{"formula": "reactant complex of the gas-phase ligand exchange Rh(C2H4)2Cp + Al(CH3)3 → Rh(C2H4)2(CH3) + Al(CH3)2Cp", "case": "multiplicity: singlet", "xc": "PW6B95-D3(BJ)//ωB97X-D3(BJ)", "remark": "not checked against measurements", "relative enthalpy at 298 K (vs. separated reactants) [kJ/mol]": -51.0}
{"formula": "Si–O bond cleavage in SiF₃-OSiH₃ (a cluster model of SiO₂) by F⁻ in aqueous solution", "case": "extra explicit waters: 3, etchant: 1 M, mechanism: associative", "xc": "ωB97M-V/C-PCM//B3LYP-D4", "remark": "this method missed its lab check; rough, as its top isn't a saddle", "Gibbs free energy barrier at 25 °C (largest rise from the reactants or any preceding minimum) [kJ/mol]": 43.2, "common logarithm of the transition-state theory (TST) rate per bond per second in 1 molar etchant at 25 °C": 5.2}
{"formula": "gas-phase dissociation BEtCl → BCl + C2H5", "xc": "CCSD(T)//ωB97X-D3(BJ)", "remark": "not checked against measurements", "bond dissociation energy D_0 [eV]": 2.48}
{"formula": "bilayer α-In₂Se₃ with AbBcA BaCcB stacking (tetrahedral sides facing away from each other)", "case": "biaxially strained by -1%, stacking written from the bottom layer up, anion sites capitalized", "xc": "rev-vdW-DF2", "remark": "not checked against measurements; a layer's own planes slip at some shifts, so it may keep its form only by symmetry; sensitive to the choice of valence shells", "distance from the top atomic plane of the lower layer to the bottom atomic plane of the upper layer [angstrom]": 2.941}
{"formula": "reaction Hacac* → acac* + H* on Si-terminated CoSi2(111)", "case": "Hacac: acetylacetone (enol), acac: acetylacetonate", "xc": "harmonic transition-state theory on r²SCAN+rVV10//rev-vdW-DF2", "remark": "the same calculation in rev-vdW-DF2 missed its lab check on barriers", "lg(k_fwd/s⁻¹) at 200 °C": 8.8, "lg(k_fwd/s⁻¹) at 300 °C": 9.9, "lg(k_fwd/s⁻¹) at 400 °C": 10.6, "base-10 logarithm of the per-site reverse rate constant in s⁻¹ at 300 °C and unit coverages": 2.6, "log10 γ at 300 °C, γ = reaction probability per gas-surface collision": -0.1}
{"formula": "gas-phase dissociative electron attachment e⁻ + BH2(SMe) → BH2 + SMe⁻", "xc": "PBE0-D3(BJ)//ωB97X-D3(BJ)", "remark": "not checked against measurements", "minimum energy thermochemically required for the reaction at 0 K [eV]": 3.03}
{"formula": "the aqueous cleavage of the Si-N bond of Si(NH2)(OH)2-NH2 (a cluster model of silicon nitride) by HF2⁻", "case": "3 further explicit waters, etchant at 1 mol/L, associative path", "xc": "r²SCAN-D4/SMD//B3LYP-D4", "remark": "this method missed its lab check; ωB97M-V's Si-N barriers are far below those from measured etch rates", "Gibbs free energy barrier at 25 °C (largest rise from the reactants or any preceding minimum) [kJ/mol]": 40.2, "common logarithm of the transition-state theory (TST) rate per bond per second in 1 molar etchant at 25 °C": 5.8}
{"formula": "[Sc(C₂H₆O₇P₂)(H₂O)₅]⁺(aq)", "case": "capped trigonal prismatic, singlet, ligand bound by 2 phosphoryl O, protonated at alcohol O and phosphoryl O ×2; ligand, in any protonation state: 1-hydroxyethane-1,1-diphosphonate", "xc": "ωB97M-V/SMD//B3LYP-D4 with no outer waters", "partial charge on Sc from IAO population analysis [e]": 1.42, "intrinsic atomic orbital charge on the 1-hydroxyethane-1,1-diphosphonate ligand [e]": -1.22, "average net charge per water ligand from IAO population analysis [e]": 0.16, "q_IAO(most positive H) [e]": 0.441}
{"formula": "gas-phase reaction NbCl2 → NbCl + Cl", "xc": "a collision-limit estimate on PBE0-D3(BJ)", "remark": "not checked against measurements", "log10 of an upper bound on the high-pressure rate constant in s⁻¹ at 200 °C": -37.3, "log10 of an upper bound on the high-pressure rate constant in s⁻¹ at 300 °C": -27.9, "log10 of an upper bound on the high-pressure rate constant in s⁻¹ at 400 °C": -21.4}
{"formula": "OH-terminated β-Ga₂O₃(010) with 5.8 terminal OH/nm² plus 5.8 bridging OH/nm²", "case": "reaction O-GaMe2* + H2O → O-GaMe(OH)* + CH4 (co-reactant's ligand exchange; following O-H* + GaMe3 → O-GaMe2* + CH4; the grafted Ga is bonded to one O and one OH of the surface), periodic surface cell, 1.37 nm²", "xc": "rev-vdW-DF2//r²SCAN+rVV10", "remark": "not checked against measurements", "precursor-state adsorption energy before reaction (negative = bound) [eV]": -0.76, "reaction energy with both reactants and products at infinite separation [eV]": -1.03, "E_rxn at the most stable site found (separated products vs. separated reactants) [eV]": -1.60, "energy of reaction from isolated reactants to adsorbed products, before any product desorbs [eV]": -1.14, "energy needed to release the adsorbed product into the gas phase [eV]": 0.10}
{"formula": "unimolecular decomposition of SiF₃(NH₃)(g) to SiF₂(NH₃)(g) and F(g)", "xc": "ωB97M-V//ωB97X-D3(BJ)", "remark": "not checked against measurements", "bond dissociation energy D_0 [eV]": 4.11}
{"formula": "the aqueous oxidation of the In-Sb bond of In(OH)2(H2O)-SbH2 (a cluster model of InSb) by H2O2", "case": "3 further explicit waters, etchant at 1 mol/L, multistep oxidation", "xc": "LC-ωPBE-D3(BJ)/SMD//B3LYP-D4", "remark": "this method missed its lab check; the change with temperature is unreliable; the metal has fewer neighbors than in many solids, so may react far more easily than its film; the metal may hold too few waters; ωB97M-V's barriers on metals are below measured ones", "common logarithm of the transition-state theory (TST) rate per bond per second in 1 molar etchant at 80 °C": -9.6}